Simulation summary

Task: estimate the r2SCAN+rVV10 result for bilayer SnF4.
Answer: interfacial work of separation 0.519 J m⁻², shear stiffness 59.6 GPa/nm and interlayer distance between facing atomic planes 0.051 Å

Task: estimate the r2SCAN+rVV10 with HSE06 band edges result for R-3m Cs2O (0001) on top of Fm-3m ZrO2 (111).
Answer: valence band offset ΔEv (positive if lower in ZrO2) 4.12 eV and conduction band offset ΔEc (positive if lower in ZrO2) 1.39 eV

Q: What does r2SCAN+rVV10 give for Fd-3m ZnGa2O4 (100) on an I-42d ZnSiAs2 (101) substrate?
A: The separation work is 1.10 J m⁻², the closest atomic contact across the interface is 1.71 Å and the interfacial dipole is 0.947 eV.

Q: What does r2SCAN+rVV10 give for C2/m As2Te3(001) on R-3m Sb2Te2Se(0001)?
A: The separation work is 0.299 J m⁻², the closest atomic contact across the interface is 3.36 Å and the interfacial dipole is 0.178 eV.

Q: What does r2SCAN+rVV10 with HSE06 band edges give for Fd-3m C(100) on I4/mmm Ba4As2O(001)?
A: The valence band offset ΔEv (positive if lower in Ba4As2O) is -1.67 eV and the conduction band offset ΔEc (positive if lower in Ba4As2O) is 2.50 eV.

Task: estimate the r2SCAN+rVV10 result for C2/c VS4 (11-1) on a F-43m CdTe (111)B substrate.
Answer: separation work 0.267 J m⁻², closest atomic contact across the interface 2.66 Å and interfacial dipole -0.891 eV

Task: estimate the r2SCAN+rVV10 result for F-43m CdTe(110) on Pnma YScO3(001).
Answer: separation work 0.631 J m⁻², closest atomic contact across the interface 2.22 Å and interfacial dipole 0.617 eV

Q: What does DFT-r2SCAN give for Ta4GaC3 (space group P63/mmc)?
A: The epitaxial strain on ZnO(0001) at the optimal symmetry-conserving lattice match is 3.1 %, the minimum matching area on ZnO(0001) within 2% lattice mismatch is 109 Å², the epitaxial strain on ZnO(0001) (best simple symmetry-preserving lattice match) is 3.1 % and the epitaxial strain on ZnO(0001) (best simple match) is 3.1 %.